Calculated properties

Formula	System	Method	Remark	Result
fluorine-covered α-cristobalite SiO2(101) at 4.9 F atoms/nm²	etch step (*O)2SiF2 + HF(g) + NH3(g) → (*O)SiF3 + *OH + NH3(g) (HF breaking the Si-O back bond, with NH3 as the proton's relay; once the site has reacted with 1 HF), cell area 1.63 nm²	HSE06-D3(BJ)//r2SCAN+rVV10 with a ωB97M-V cluster correction	r2SCAN+rVV10 missed its lab check on barriers; a barrierless path may exist; a higher saddle may lie on the way; the saddle covers only a later part of the step	barrier height above the first point on the reaction path 0.17 eV; E(TS) − E(separated reactants) -0.89 eV; overall activation barrier including desorption (largest uphill energy difference from any state to a later one) 0.79 eV
hydroxylated hexagonal La2O3(0001), with 10.0 OH per nm²	reaction O-H* + Si2Cl6 → O-Si(SiCl3)Cl2* + HCl (first ligand exchange; SiCl3 = trichlorosilyl), 1.20 nm² cell	r2SCAN+rVV10	this method missed its lab check on barriers; a higher saddle may lie on the way; a lower path may exist; the products lie above the transition state; the saddle covers only part of the step; the saddle may be that of another motion	energy barrier measured from an intermediate 0.06 eV; apparent activation energy (TS relative to the separated reactants) -2.59 eV
2×1-reconstructed Si(100) with each dimer atom terminated by one H	reaction Si-H* + Mn(EtCp)2 → Si-Mn(EtCp)* + EtCpH (ligand exchange on a hydrogen-ended surface), 1.18 nm² supercell	RPBE//r2SCAN+rVV10	not checked against measurements; a higher saddle may lie on the way; a spin crossing wasn't calculated; its electronic state is in doubt; the path was followed in a higher electronic state; the saddle covers only a later part of the step	activation energy from the adsorbed state 1.94 eV; overall barrier height, largest energy difference between any state and a later, higher one, counting desorption 1.94 eV
clean InN(0001)-(2×2) with In adatoms	reaction NH3(g) → NH2* + H* (dissociative adsorption; NH2 goes to the In rest atom and H to the In adatom) at an adatom and the nearest rest atom (bare In and bare In), 1.30 nm² supercell	r2SCAN+rVV10	this method missed its lab check on barriers; the path was followed in a higher electronic state	activation energy from the adsorbed state 1.51 eV; apparent activation energy (TS relative to the separated reactants) 0.09 eV
uncovered In0.5Ga0.5As (110) crystal face	etch step Cl2(g) → Cl (on 1 As) + Cl (on 1 Ga) (Cl2 breaking its Cl-Cl bond), cell area 1.46 nm²	rev-vdW-DF2//r2SCAN+rVV10	not checked against measurements; the alloy is an ordered stand-in	barrier height above the first point on the reaction path 0.01 eV; E(TS) − E(separated reactants) -0.76 eV; E_a,rev 1.92 eV
bare bixbyite In2O3(111) slab	etch step (*Cl)2(*O)2(*OH)InCl → the surface without it + InCl3(g) (InCl3 leaving; once the site has reacted with 3 HCl), cell area 1.78 nm²	HSE06-D3(BJ)//r2SCAN+rVV10	not checked against measurements; a higher saddle may lie on the way; it's only for a move to another site; other bonds change too; the saddle covers only part of the step; the saddle may be that of another motion	barrier height referenced to an intermediate 1.13 eV; reverse activation energy relative to the adsorbed products 0.98 eV; overall activation barrier including desorption (largest uphill energy difference from any state to a later one) 3.03 eV
hydroxylated wurtzite ZnO(0001), with 5.6 bridging OH per nm²	etch step *Zn + *OH + HF(g) + H2O(g) → *Zn-F + H2O(g) + H2O(g) (HF turning OH into H2O, with H2O as the proton's relay), 1.08 nm² cell	rev-vdW-DF2//r2SCAN+rVV10	not checked against measurements; a higher saddle may lie on the way; other bonds change too; the polar slab has an unscreened field; the saddle covers only a later part of the step	barrier height above the first point on the reaction path 0.33 eV; E(TS) − E(separated reactants) -2.19 eV
amorphous Al2O3 with 7.2×10¹⁴ F atoms/cm²	ligand transfer F* + GaCl3 → Cl* + GaFCl2, which hands Cl to a top Al atom (originally bonded to 2 O and 2 F), 1.11 nm² supercell	RPBE//r2SCAN+rVV10	r2SCAN+rVV10 missed its lab check on barriers; a higher saddle may lie on the way; a lower path may exist; one patch of a glass that a learned potential made; the surface is metastable, as it has a lower form	activation energy from the adsorbed state 1.00 eV; energy of the transition state relative to the isolated reactants 0.59 eV; reverse activation energy from the adsorbed products 0.03 eV; maximum energy climb along the path through desorption, from any state to a later one 1.02 eV
otherwise H-covered Ge(001) with a (2×1) reconstruction	reaction B(C2H5)2* → BH(C2H5)* + C2H4(g) (β-hydride elimination; the group's β H atom goes to the B atom that bore the alkyl) at the two atoms of one dimer (Ge-B(C2H5)2 and Ge-H), 2.56 nm² supercell	ωB97M-V//r2SCAN+rVV10 with a CCSD(T) cluster correction	not checked against measurements; a lower path may exist; no saddle was found	activation energy E_a 1.61 eV
hydroxylated monoclinic HfO2(-111) with 2.3 terminal and 2.3 bridging OH/nm²	reaction O-H* + MoCl5 → O-MoCl4* + HCl (first ligand exchange), 1.31 nm² supercell	r2SCAN+rVV10	this method missed its lab check on barriers; a higher saddle may lie on the way; a lower path may exist; other bonds change too	activation energy from the adsorbed state 1.33 eV
LiF(100) surface	ligand transfer F* + SiHCl3 → Cl* + SiHFCl2, which hands Cl to a top Li atom (originally bonded to 5 F), 1.18 nm² supercell	HSE06-D3(BJ)//r2SCAN+rVV10	r2SCAN+rVV10 missed its lab check on barriers; the saddle may be that of another motion	activation energy from the adsorbed state 0.76 eV; energy of the transition state relative to the isolated reactants 0.16 eV; reverse activation energy from the adsorbed products 1.06 eV; maximum energy climb along the path through desorption, from any state to a later one 0.76 eV
otherwise H-covered AlN(0001)	reaction B(C2H5)3(g) + NH2* → NH(B(C2H5)2)* + C2H6(g) (exchange with a surface group; the two bonds swap partners) at a surface Al atom, H on three top atoms in four, a neighbouring Al bears H, 1.00 nm² cell	r2SCAN+rVV10	not checked against measurements; the surface rearranged as it relaxed	activation energy from the adsorbed state 1.48 eV; ΔE‡ relative to separated reactants 0.62 eV; reverse activation energy relative to the adsorbed products 2.22 eV; largest energy rise from any state to any later state along the reaction coordinate, including product desorption 1.48 eV